Calculated properties

Within PBEsol, intergranular diffusion of Ag along the Σ5 (310)[001] symmetrical tilt boundary in fcc Rh (remark: the same calculation in r2SCAN missed its lab check; may depend on the cell's width) is found to have a migration barrier of the Ag interstitial or interstitialcy (along [001]) of 1.00 eV and a migration barrier of the Ag interstitial or interstitialcy (along [1-30]) of 1.16 eV.